{"compound": "tantalum volume diffusion in crystalline fcc iridium", "method": "GGA-PBEsol", "remark": "the same calculation in r2SCAN missed its lab check", "substitutional Ta energy relative to the most stable Ta site there [eV]": 0.00, "energy of the Ta–vacancy pair on the Ir lattice sites above the Ta ground-state configuration there [eV]": 1.79}
{"compound": "Ta diffusion along the coincidence interface between Rh (111) and the O-terminated (0001) face of α-quartz SiO₂", "system": "13:4 coincidence cell, rotation angle 13.9°, SiO₂ strained by -1.5% and -1.5%", "method": "r²SCAN", "remark": "this method missed its lab check; an idealized interface", "substitutional Ta energy relative to the most stable Ta site there [eV]": 0.00, "energy of the Ta–vacancy pair on the Rh lattice sites above the Ta ground-state configuration there [eV]": 0.96}
{"compound": "grain-boundary diffusion of Ta along the (202̄1)[12̄10] symmetric tilt boundary of hcp Ru", "method": "RPBE", "remark": "the same calculation in r2SCAN missed its lab check", "substitutional Ta energy relative to the most stable Ta site there [eV]": 0.00, "energy of the Ta–vacancy pair on the Ru lattice sites above the Ta ground-state configuration there [eV]": 1.29}